DFT results

## amorphous Ga-Zn oxide (Ga:Zn = 5:1), Ga atom (bonded to 5 O at 1.90 to 2.01 Å), defect-free, quenched sample 8
HSE06 on r2SCAN geometries results
remark: such values missed their lab check; a learned potential made the glass
quadrupole coupling C_Q of ⁷¹Ga: 6.8 MHz